Task: estimate the r2SCAN result for the (110) surface of HoFe4Al8 [I4/mmm] (ending in half a plane of Fe over 2 Al).
Answer: surface energy σ 2.02 J/m²

Task: estimate the DD-RSH-CAM result for a La interstitial in La3YO6 [Ia-3] (remark: further charges may be stable).
Answer: (3+/2+) CTL above the VBM 4.40 eV, (3+/2+) CTL below the CBM 1.46 eV, (2+/0) CTL above the VBM 4.92 eV and (2+/0) CTL below the CBM 0.95 eV

Task: estimate the r2SCAN with HSE06 band edges result for N on S's site in AuGaS2 [Cc] (site 4a at 0.26 0.17 0.77) (remark: further charges may be stable).
Answer: luminescence band width at 300 K for capture of an electron by the defect with charge 0 0.34 eV

Q: What does r2SCAN with HSE06 band edges give for a Pb interstitial in Pb2B2O5 [P1] (remark: further charges may be stable)?
A: The (2+/1+) CTL above the VBM is 2.17 eV, the (2+/1+) CTL below the CBM is 1.60 eV, the (1+/0) CTL above the VBM is 2.63 eV and the (1+/0) CTL below the CBM is 1.13 eV.